At the r2SCAN+rVV10 level, La-substituted Al<sub>0.75</sub>Sc<sub>0.25</sub>N in the zinc blende structure, with a La cation site fraction of 8.33% (σ = 0, single SQS configuration, Al<sub>32</sub>Sc<sub>12</sub>La<sub>4</sub>N<sub>48</sub>) shows an effective CN of Al of 4.0, an average bond length l<sub>av</sub> of Al of 1.918 angstrom, an effective CN of Sc of 4.0, an average bond length l<sub>av</sub> of Sc of 2.078 angstrom, an effective CN of La of 4.0 and an average bond length l<sub>av</sub> of La of 2.329 angstrom.

At the DFT-HSE06 level, a substitutional Ce dopant in carbon (C) in Fd-3m (remark: not converged with the cell's size; not checked against measurements) shows a ZPL of the conduction-band-to-defect transition (initial charge state +1) of 3.95 eV, a lattice reorganization energy λ (e⁻ capture, initial q = +1) of 0.48 eV, a mean phonon energy ħω for electron capture at q = +1 of 65 meV, a lower bound on the Huang–Rhys factor S for electron capture in charge state +1 of 7.4, a classical barrier for nonradiative electron capture in the +1 charge state of 6.34 eV and a luminescence band maximum for radiative capture of an electron by the defect with charge +1 of 3.47 eV.

At the r2SCAN+rVV10 level, the reaction NH3(g) → NH2* + H* (dissociative adsorption) at two neighbouring atoms of a step's edge (bare Si and bare Si) on H-covered 4H-SiC(000-1) with bilayer steps, apart from the reacting sites (2.62 nm² supercell) shows a R(N-Si) in the transition-state geometry, new bond of 1.87 angstrom, a R(H-Si) in the transition-state geometry, new bond of 2.07 angstrom, a TS bond length of the N–H bond that is cleaved of 1.19 angstrom and a minimum possible magnitude of the imaginary frequency at the saddle point of 488 cm⁻¹.

According to transition-state theory on PBE0-D3(BJ), the gas-phase reaction Zn(NEtMe)2 + H2S → Zn(NEtMe)(SH) + HNEtMe (remark: not checked against measurements; the reactants first form a complex; the barrier from the reactants' complex may be much higher) has a log10(k′/s⁻¹), with k′ the pseudo-first-order rate constant at 100 Pa co-reactant and 200 °C of 4.4, a log10(k′/s⁻¹), with k′ the pseudo-first-order rate constant at 100 Pa co-reactant and 300 °C of 4.0 and a log10(k′/s⁻¹), with k′ the pseudo-first-order rate constant at 100 Pa co-reactant and 400 °C of 3.7.

According to DD-PBE0, substitutional N at the O site in a-InGaZnO with In:Ga:Zn = 5:1:6 (O site, original bond lengths Zn–O 1.97 Å, In–O 2.05 Å, In–O 2.12 Å, Zn–O 2.33 Å) (remark: a learned potential made the glass; not checked against measurements, and a related check on crystals missed; a single hole may be bound too weakly; one site in one model) has a transition level ε(+/0) measured down from the CBM of 0.94 eV, a transition level ε(0/-) measured down from the CBM of 1.00 eV, a transition level ε(+/0) measured from the VBM of 1.97 eV and a transition level ε(0/-) measured from the VBM of 1.91 eV.

According to DFT-PBEsol, the 180° domain wall on (100) in polar orthorhombic (Pca21) Hf0.5Zr0.5O2 (with the tetragonal pattern kept and the polar layers shifted by half a cell, cations ordered in planes that alternate along a) (remark: not checked against measurements) has a change in polarization across the wall, with oxygen staying in its cation tetrahedron of 109.0 μC/cm2.

At the DFT-r2SCAN level, polar orthorhombic (Pca21) ZrO2 with Y on 6.25% of the cation sites and Ta on 6.25% of the cation sites ((001) film at 0% biaxial strain, one quasi-random Zr28Y2Ta2O64 cell, uniform polarization reversal with the polar and spacer layers swapping roles) (remark: not checked against measurements) shows a ferroelectric switching energy barrier of 34.4 meV per formula unit, a relative energy of the reversed state (initial state = 0, dopants not redistributed) of -2.0 meV per formula unit and a ferroelectric polarization P<sub>s</sub> along c, half of the total reversal 2P_s of 50.9 μC/cm2.

At the transition-state theory on ωB97M-V//PBE0-D3(BJ) level, the gas-phase reaction TiCp2(OiPr)2 → TiCp2(OH)(OiPr) + propene (remark: not checked against measurements) shows a log10 of the first-order rate coefficient at the high-pressure limit, in s⁻¹, at 200 °C of -15.1, a log10 of the first-order rate coefficient at the high-pressure limit, in s⁻¹, at 300 °C of -10.1 and a log10 of the first-order rate coefficient at the high-pressure limit, in s⁻¹, at 400 °C of -6.5.

At the r2SCAN+rVV10 level, the reaction SiH2Cl2(g) → SiH2Cl* + Cl* (dissociative adsorption; the two halves go to facing atoms of two dimer rows) at whichever two nearby dimer atoms give the lowest path (bare Si and bare Si) on clean Si(001)-2x1 with its in-plane lattice constant changed by +3.0% (2.51 nm² supercell) (remark: this method missed its lab check on barriers; a bare dimer is flat rather than buckled in some state; a barrierless path may exist; on this stretched face a flat dimer may be lower; the surface has already gained unpaired spins) shows an activation barrier relative to the adsorbed state of 0.02 eV and an energetic span δE, max(E<sub>j</sub> − E<sub>i</sub>) with state j after state i of 0.02 eV.

According to LAK on r2SCAN geometries, a Zn atom (neighbours O at 1.89, 1.99, 2.02 and 2.04 Å; nearest metal In at 3.03 Å; 5.02 Å from the defect) at an O vacancy holding one H (charge 0; as H on metal; the missing O was bonded to 2 In and 2 Zn; nearest metals Zn at 1.9 Å, In at 2.0 Å, Zn at 2.0 Å, In at 2.5 Å and In at 3.5 Å) in amorphous In-Ga-Zn-O (In:Ga:Zn = 2:1:3) (remark: a learned potential made the glass; it may ionize in a larger cell; this form is never the stable one in HSE06) has a N<sub>s</sub>↑ − N<sub>s</sub>↓ in the atom's PAW sphere of 0.006 electrons, a p-projected spin density integrated over the atomic PAW sphere of 0.005 electrons and a spin-up minus spin-down d occupation in the atom's PAW sphere of 0.001 electrons.

At the DFT-HSE06 level, a Ga atom occupying a Ta lattice site in ferroelectric lithium metatantalate (remark: a further charge may be stable) shows an upper limit of the stable charge-state range of 3 e and a q<sub>min</sub> (lowest stable charge state) of -2 e.

According to r2SCAN+rVV10, t-ZrO<sub>2</sub>:Er (P42/nmc) with 6.25% Er on the cation sublattice and 1.56% charge-compensating V_O on the O sublattice (coherent with the (001) plane of the polar phase at +2% biaxial strain, in its own most stable orientation, one SQS supercell (Zr<sub>30</sub>Er<sub>2</sub>O<sub>63</sub>)) (remark: the tetragonal cell is distorted, and is tetragonal only on average) has an effective CN of Er of 7.4, an average bond length l<sub>av</sub> of Er of 2.329 angstrom, an effective CN of Zr of 6.1, an average bond length l<sub>av</sub> of Zr of 2.132 angstrom, an effective CN of O of 3.1 and an average bond length l<sub>av</sub> of O of 2.141 angstrom.